Computed values

Formula; Symmetry; Case; Method; Remark; Result
monoclinic hafnium(IV) oxide; -; (Al_Hf–Ta_Hf) defect complex, most favourable atomic arrangement for each defect charge; DFT-r2SCAN; "the pair may not be bound; not checked against measurements"; "relaxation volume for q = -2, E_F at the VBM -0.5 Å^3; relaxation volume for q = -2, E_F at the CBM -2.3 Å^3"
4H-SiC; P63mc; Mg on Si's site next to O on C's site, in its lowest form at each charge; DFT-r2SCAN; not checked against measurements; "relaxation volume for q = +1, E_F at the VBM 4.2 Å^3; relaxation volume for q = +1, E_F at the CBM 4.6 Å^3; dE_f/dε_∥ ((001) biaxial strain, tension positive, charge state +1, E_F = E_VBM) -141 meV/%; dE_f/dε for uniaxial stress ∥ [100] (ε > 0 in tension, q = +1, E_F = E_VBM, min. over orientations) -83 meV/%; max. dE_f/dε over orientations (uniaxial stress ∥ [100], tensile ε > 0, q = +1, E_F = E_VBM) -3 meV/%"
quartz (silicon(IV) oxide); P3₂21; (C_O–Sn_Si) defect complex, most favourable atomic arrangement for each defect charge; DFT-r2SCAN; "the spin is unsure; not checked against measurements"; "relaxation volume ΔV_rel of the 0 charge state 23.4 Å^3; biaxial strain coefficient of the formation energy, (001) plane, tensile strain positive, charge state q = 0 -88 meV/%; strain derivative of the defect formation energy for uniaxial stress along [100] (tensile strain positive), charge state 0, minimum over defect orientations -79 meV/%; dE_f/dε for uniaxial stress ∥ [100] (ε > 0 in tension, q = 0, max. over orientations) -3 meV/%"
cubic yttrium sesquioxide; -; (Ca_Y–V_O) defect complex, most favourable atomic arrangement for each defect charge; DFT-HSE06; not checked against measurements; "relaxation volume for q = -1, E_F at the VBM 4.5 Å^3; relaxation volume for q = -1, E_F at the CBM -0.1 Å^3; lowest (most negative or least positive) strain derivative of the formation energy among defect orientations, (001) biaxial tension, charge state -1, Fermi level at the valence band maximum -51 meV/%; maximum dE_f/dε over defect orientations for biaxial tensile strain in the (001) plane, q = -1, E_F at the VBM -37 meV/%; dE_f/dε for uniaxial stress ∥ [110] (ε > 0 in tension, q = -1, E_F = E_VBM, min. over orientations) -32 meV/%; max. dE_f/dε over orientations (uniaxial stress ∥ [110], tensile ε > 0, q = -1, E_F = E_VBM) -5 meV/%"
wurtzite aluminium nitride; -; (S_N–Zn_Al) defect complex, most favourable atomic arrangement for each defect charge; DD-r2SCAN; not checked against measurements; "relaxation volume ΔV_rel of the 0 charge state 14.8 Å^3; biaxial strain coefficient of the formation energy, (001) plane, tensile strain positive, charge state q = 0 -292 meV/%; strain derivative of the defect formation energy for uniaxial stress along [100] (tensile strain positive), charge state 0, minimum over defect orientations -113 meV/%; dE_f/dε for uniaxial stress ∥ [100] (ε > 0 in tension, q = 0, max. over orientations) -100 meV/%"
bixbyite scandium sesquioxide; -; (F_O–N_O) defect complex, most favourable atomic arrangement for each defect charge; DD-r2SCAN; not checked against measurements; "relaxation volume for q = -1, E_F at the VBM 6.6 Å^3; relaxation volume for q = -1, E_F at the CBM 5.3 Å^3"
α-aluminum(III) oxide; -; (Mg_Al–Mg_Al) defect complex, most favourable atomic arrangement for each defect charge; DFT-HSE06; not checked against measurements; "relaxation volume for q = -1, E_F at the VBM 10.0 Å^3; relaxation volume for q = -1, E_F at the CBM 1.8 Å^3"
wurtzite gallium mononitride; P6₃mc; (Li_Ga–Si_Ga) defect complex, most favourable atomic arrangement for each defect charge; DFT-HSE06; not checked against measurements; "relaxation volume for q = +1, E_F at the VBM -1.9 Å^3; relaxation volume for q = +1, E_F at the CBM 4.2 Å^3; dE_f/dε_∥ ((001) biaxial strain, tension positive, charge state +1, E_F = E_VBM) -14 meV/%; dE_f/dε for uniaxial stress ∥ [100] (ε > 0 in tension, q = +1, E_F = E_VBM, min. over orientations) -39 meV/%; max. dE_f/dε over orientations (uniaxial stress ∥ [100], tensile ε > 0, q = +1, E_F = E_VBM) 19 meV/%"